HSE06 run on rhombohedral ZnO [R3m, rhombohedral], +3% uniaxial deformation along [0001] finished: calculated minimum direct band gap = 2.365 eV; vs experiment: unstrained ZnO (P63mc): band gap = 3.3 eV (298 K)
LDA run on monoclinic Mg4SrS2O3 [Cm, monoclinic] (remark: doubtful) finished: direction-averaged hole mass mh (harmonic mean) = 0.926 m₀
PBEsol run on triclinic BaBO3 [P1, triclinic], at a pressure of 3 GPa finished: static k value = 8.9
PBEsol run on rhombohedral Ga5InB2Sb8 [R3m, rhombohedral], -1% uniaxial deformation along [11-20] finished: calculated band-gap energy = 0.00 eV